crystal & symmetry & case & method & remark & result \\
\hline
triniobium aluminide & Pm$\bar{3}$n, #223 & free-standing (100) nanofilm (thickness 1.76 nm), slab of 13 atomic layers with two Al/Nb-terminated surfaces, conduction at 300 K along the in-plane <100> axis of higher conductivity & PBEsol + non-self-consistent spin-orbit coupling on rescaled r2SCAN geometries & not checked against measurements; functionals differ widely on its moments & ballistic conductance per width 10.1 G₀/nm; ballistic conductance per cross-sectional area 0.451 ×10¹⁵ S/m²; ratio to the bulk's ballistic conductance per area 0.499; ratio to the bulk's conductivity (at the same constant relaxation time) 0.307 \\
Cu & Fm-3m & free-standing 1.14 nm thick (110) film, 9 atomic layers, with 5.5 F atoms/nm² adsorbed in an ordered layer on the top face, 300 K, current along [1-10] & RPBE on rescaled r2SCAN geometries & not checked against measurements & ballistic conductance per width (Fermi level shifted by -0.2 eV) 11.1 G₀/nm; ballistic conductance per width (Fermi level shifted by -0.1 eV) 12.7 G₀/nm; ballistic conductance per width (Fermi level shifted by +0.1 eV) 11.5 G₀/nm; ballistic conductance per width (Fermi level shifted by +0.2 eV) 11.0 G₀/nm \\